Calculated properties

| Crystal | Case | Theory | Remark | Net Rh growth per cycle (300 °C) [atoms/nm²] | Net Rh growth per cycle (400 °C) [atoms/nm²] |
|---|---|---|---|---|---|
| thermal ALD of rhodium on Rh(111) with [RhCl(CO)2]2 as the precursor and HCOOH as the co-reactant | doses: 10 Pa for 2 s then 100 Pa for 10 s, with 5 s purges | a mean-field microkinetic model on rev-vdW-DF2 (worse than guessing on published processes) | this model missed its lab check; the model has no sink for the precursor's carbon, so any that stays limits growth; unlimited, CVD-like growth from an endless supply of gas | 11 | 280 |